When LaAl3O6 (C2/c) is calculated with HSE06, the theoretical widest band gap in the vicinity of the Fermi level is 5.740 eV and the theoretical energy separation between the highest filled and lowest empty states is 5.740 eV.
We ran TPSSh on an aluminum-for-gallium substitution in zinc gallium selenide (ZnGa<sub>2</sub>Se<sub>4</sub>) (P-42m) (1/8 substitution) and found that its theoretical widest band gap in the vicinity of the Fermi level is 2.063 eV and its theoretical energy separation between the highest filled and lowest empty states is 2.063 eV. In the lab, undoped ZnGa2Se4 (phase not stated) shows a band gap of 2.2 eV (298 K, approximate).
We ran r2SCAN on MgSnO<sub>2</sub> (magnesium tin oxide) (Aem2) and found that its theoretical widest band gap in the vicinity of the Fermi level is 1.709 eV and its theoretical energy separation between the highest filled and lowest empty states is 1.709 eV.
We ran DD-PBE0 on a neutral Sc vacancy in ScGaN2 (R-3m) (28-atom cell) (remark: doubtful: the moment doesn't fit the electron count, so bands are partly filled on this k-mesh) and found that its theoretical widest band gap in the vicinity of the Fermi level is 1.884 eV, its theoretical energy separation between the highest filled and lowest empty states is 0.000 eV, its total magnetization of the cell is 2.5 μB and its maximum local spin moment is 0.232 μB.
When a neutral yttrium vacancy in YScInN<sub>3</sub> (yttrium scandium indium nitride) (P2/m) (periodic cell with 24 atoms) is calculated with HSE06 (remark: doubtful: the run may have ended in a false, metastable or unconverged electronic or spin state), the theoretical widest band gap in the vicinity of the Fermi level is 1.548 eV, the total magnetization of the cell is 1 μB and the maximum local spin moment is 0.441 μB.
We ran HSE06 on Fe substituting for Ga in alpha-AgGaO2 (R-3m) (1 in 13) and found that its theoretical widest band gap in the vicinity of the Fermi level is 2.055 eV, its theoretical energy separation between the highest filled and lowest empty states is 2.055 eV, its total magnetization of the cell is 5 μB and its maximum local spin moment is 4.185 μB. In the lab, undoped AgGaO2 (α, R-3m) shows a band gap of 2.4 eV.
When a zinc-for-cadmium substitution (next to 4 Te) in Cd<sub>3</sub>Hg<sub>2</sub>STe<sub>4</sub> (P1) (1/9 substitution) is calculated with HSEsol, the theoretical widest band gap in the vicinity of the Fermi level is 0.774 eV and the theoretical energy separation between the highest filled and lowest empty states is 0.774 eV.
When neutral antisite sulfur on the tungsten sublattice in a sheet of WMoS<sub>3</sub>Se (periodic cell with 36 atoms) is calculated with HSE06 (remark: doubtful), the theoretical widest band gap in the vicinity of the Fermi level is 0.803 eV and the theoretical energy separation between the highest filled and lowest empty states is 0.803 eV.